DFT results

Task: estimate the HSE06 hybrid DFT result for the point defect $\mathrm{W_{C}}$ in diamond (C) (ground-state configuration in each charge state).
Answer: hydrostatic strain-induced shift in formation energy for charge state q = -1 at ΔV/V = -1.5%, with E$_{F}$ at the valence band maximum 682 meV, hydrostatic strain-induced shift in formation energy for charge state q = -1 at ΔV/V = +1.5%, with E$_{F}$ at the valence band maximum -666 meV, strain-induced change in formation energy of the defect in charge state -1 with the Fermi level at the valence band maximum, most favourable orientation, (001) biaxial strain of -2% 1320 meV, strain-induced change in formation energy of the defect in charge state -1 with the Fermi level at the valence band maximum, most favourable orientation, (001) biaxial strain of +2% -1916 meV, strain-induced shift in formation energy for the lowest-energy defect orientation, uniaxial stress along [110], -1% strain, q = -1, E$_{F}$ = E$_{VBM}$ 304 meV and strain-induced shift in formation energy for the lowest-energy defect orientation, uniaxial stress along [110], +1% strain, q = -1, E$_{F}$ = E$_{VBM}$ -476 meV

Q: What does r2SCAN meta-GGA give for an In atom (neighbours O at 2.08, 2.18, 2.22 and 2.24 Å; H at 1.80 Å; nearest metal Zn at 3.00 Å; 1.8 Å from the defect) at an O vacancy holding two H (charge 0; as two H on metals; the missing O was bonded to 2 In and 1 Zn; nearest metals Zn at 1.9 Å, In at 2.0 Å, In at 2.1 Å, In at 3.1 Å and In at 3.4 Å) in non-crystalline In-Zn oxide of metal composition In:Zn = 1:1 (remark: not checked against measurements; a learned potential made the glass; includes a lasting rearrangement of the glass; with the core hole its sign may differ)?
A: The initial-state indium 1s core-electron binding energy minus its mean value in the film without defects is 0.33 eV and the change in the atom's initial-state In 1s binding energy on introducing the defect is 0.31 eV.

Q: What does r2SCAN on HSE06 geometries give for the point defect $\mathrm{Fe_{i}}$ in zinc-blende SiGe (an ordered alloy, charge 0, spin 1, about Td symmetry, nucleus: Si with 4 Ge at 2.40 Å, 9.9 Å from the atom with the most spin, mean of 12 alike) (remark: the isotropic part lacks core polarization)?
A: The isotropic hyperfine constant a(²⁹Si) is 1.11 MHz and the ²⁹Si dipolar hyperfine coupling T (A∥ = a$_{iso}$ + 2T) is 0.08 MHz.

Q: What does ωB97M-V/SMD//B3LYP-D4 give for the third transition state in the aqueous cleavage of the Si-O bond of Si(OH)3-OSn(OH)3 (a cluster model of a silicate of Sn) by water (helped by H3PO4) (3 further explicit waters, etchant at 1 mol/L, associative path; at this point: H transfer)?
A: The Wiberg bond index of the Si–O bond to the leaving group is 0.57, the IAO partial charge of the central Si is 1.88 e and the leaving O atom charge (IAO) is -0.84 e.